Computed values

| Compound | Space group | System | Method | Result |
|---|---|---|---|---|
| Ti3Se4 | C2/m | - | EV93 | average DOS within approximately ±0.2 eV of the Fermi level 0.880 states/eV per atom |
| LaRhAl11 | P-1 | neutral Al vacancy (next to 12 Al, 1 La and 1 Rh), 26-atom cell | r²SCAN-L | average DOS within approximately ±0.4 eV of the Fermi level 0.409 states/eV per atom |